{"formula": "Cs2RbInBiAs", "sg": "Ima2", "xc": "r²SCAN+rVV10", "compression modulus [GPa]": 14}
{"formula": "Al8Ti3N12", "sg": "P31m, #157", "xc": "at 0 K, r²SCAN", "maximum rij^S [pm/V]": 20.02, "max. n³r^S/ε (ε parallel to the field) [pm/V]": 5.03, "maximum clamped electro-optic figure of merit n³r [pm/V]": 329.8}
{"formula": "TiReO4", "sg": "P2/c", "xc": "r²SCAN+rVV10", "maximum local magnetic moment [Bohr magnetons]": 0.73, "Js [T]": 0.00, "energy of the lowest non-ferromagnetic order relative to the ferromagnetic state [meV per magnetic atom]": -100}
{"formula": "HfFe6Sn6", "sg": "P6/mmm, #191", "xc": "r²SCAN", "net magnetization [Bohr magnetons per atom]": 0.0}
{"formula": "LiYMgWN4", "sg": "Pna2_1, #33", "xc": "r²SCAN", "density [g/cc]": 5.41, "atomization energy per atom [eV per atom]": 5.50}
{"formula": "Bi2CrRhO6", "sg": "R3, #146", "xc": "r²SCAN+U", "shear modulus of elasticity [GPa]": 64, "Young's modulus E [GPa]": 168}
{"formula": "Lu2Sc2SiBiTe2", "sg": "C2/m, #12", "case": "(101) surface plane", "xc": "r²SCAN", "work function φ [eV]": 3.6}
{"formula": "Cu2HgSiTe3S", "sg": "Cm, #8", "xc": "perturbation theory (r²SCAN)", "ε∞ used in AMSET": 12.2}
{"formula": "Cs2Te2", "sg": "Pbam, #55", "case": "temperature: 600, bands: hse06, doping: 21", "xc": "Boltzmann transport at a constant relaxation time (r²SCAN's bands fitted to HSE06's, with spin-orbit coupling)", "p-type Seebeck coefficient S (CRTA, p = 10²¹ cm⁻³, T = 600 K) [uV/K]": 132, "inertial (conductivity) effective mass at 10²¹ holes/cm³ and 600 K [m_0]": 2.34, "Nv*K* (p = 10²¹ cm⁻³, T = 600 K)": 1.1, "p-type power factor maximised over carrier concentration at 600 K for a 10 fs scattering time [μW/(cm K²)]": 21.0, "maximum p-type power factor along the best axis at 600 K (τ = 10 fs) [μW/(cm K²)]": 41.1, "thermoelectric power factor (PF) anisotropy ratio, best/worst axis, with hole doping optimised for the best axis (T = 600 K)": 10.6}
{"formula": "Tl2AgGa3Al4S12", "sg": "P2_1, #4", "case": "temperature: 150", "xc": "r²SCAN", "lattice thermal conductivity κL in the c direction at 150 K from the phonon BTE with the r2SCAN functional [W/(m·K)]": 0.45}
{"formula": "Na3Li2CaNbNiAs4", "sg": "P1, #1", "xc": "r²SCAN+rVV10", "density [g/cc]": 4.00, "energy relative to the most stable decomposition products [meV/atom]": 34, "atomization energy per atom [eV per atom]": 3.48}
{"formula": "Ba2ZnSe3", "sg": "Pnma, #62", "case": "temperature: 300, bands: hse06, carriers: holes, doping: 19", "xc": "derived from HSE06 and from r²SCAN's bands fitted to HSE06's (with spin-orbit coupling)", "calculated SOC-corrected band gap [eV]": 2.48}